Calculated properties

Formula; Space group; Method; Superconducting temperature by anisotropic Eliashberg theory [K]
trigonal Al3Ti4N7; P3m1; anisotropic Eliashberg theory in PBEsol; 10.6
MgAl3; Pm-3m; anisotropic Eliashberg theory in PBEsol; 0.4
TaNb3C4; Pm-3m; anisotropic Eliashberg theory in PBEsol; 10.4
orthorhombic BeNbTe; Cmcm; anisotropic Eliashberg theory in PBEsol; 10.8